Computed values

S diffusion toward the bulk at the Si-terminated NiSi2(111) surface, 2.0 S atoms/nm², from the lowest-energy site within 2.58 Å below the surface to the lowest-energy site at a depth of 2.58–5.16 Å; r2SCAN+rVV10 on rescaled rev-vdW-DF2 geometries (remark: not checked against measurements; a host atom moved far off its site; metastable, as a structure with a displaced host atom lies lower; a whole plane shifted sideways, so it may depend on the slab's size; not the effective barrier, as the route passes a lower minimum that would trap the atom); energy of the saddle point relative to the starting site, without zero-point energy 1.13 eV
B diffusion toward the bulk at the Al-terminated RuAl(100) surface, 1.4 B atoms/nm², from the lowest-energy site within 2.15 Å below the surface to the lowest-energy site at a depth of 2.15–4.3 Å; RPBE on rescaled rev-vdW-DF2 geometries (remark: not checked against measurements; metastable, as a structure with a displaced host atom lies lower; a lower minimum on the outer side makes the barrier from there higher; not the effective barrier, as the route passes a lower minimum that would trap the atom); energy of the saddle point relative to the starting site, without zero-point energy 0.59 eV
outward diffusion of B at the N-terminated ε-TaN(10-11) surface, B coverage 1.2 nm⁻², lowest-energy subsurface site (depth ≤ 2.15 Å) → lowest-energy adsorption site; RPBE on rescaled rev-vdW-DF2 geometries (remark: not checked against measurements; metastable, as a structure with a displaced host atom lies over 1 eV lower; a lower route may have been missed; the saddle leads to a state with a displaced host atom; not the effective barrier, as the route passes a lower minimum that would trap the atom); energy of the saddle point relative to the starting site, without zero-point energy 0.65 eV
N diffusion away from the bulk at the Si-terminated NbSi2(10-12) surface, adsorbed nitrogen at 9.8 atoms per nm² (10 per cell), only the most loosely bound atom below the surface, moving from its most favorable site between 2.15 and 4.3 Å deep to the most favorable one at most 2.15 Å deep; rev-vdW-DF2 (remark: not checked against measurements; the layer reconstructs the surface, and other reconstructions may be lower; a lower minimum on the inner side makes the barrier from there higher; not the effective barrier, as the route passes a lower minimum that would trap the atom); energy of the saddle point relative to the starting site, without zero-point energy 0.68 eV
H out-diffusion at the Si-terminated C49-TiSi2(021) surface, axes a < c < b, the most weakly bound atom of an adsorbed layer of 9.8 H atoms/nm² (8 per cell), with the others left on the surface, from its most stable site up to 2.37 Å deep to that on the surface; BEEF-vdW on rescaled rev-vdW-DF2 geometries (remark: not checked against measurements; the real surface would probably be partly covered by its own adatoms; metastable, as a structure with another adatom moved lies lower; not the effective barrier, as the route passes a lower minimum that would trap the atom); energy of the saddle point relative to the starting site, without zero-point energy 0.04 eV
N penetration into RhAl(110) (Al/Rh termination), 1.3 N atoms/nm², from the lowest-energy site within 2.15 Å below the surface to the lowest-energy site at a depth of 2.15–4.3 Å; rev-vdW-DF2 (remark: not checked against measurements; not the effective barrier, as the route passes a lower minimum that would trap the atom); energy of the saddle point relative to the starting site, without zero-point energy 1.20 eV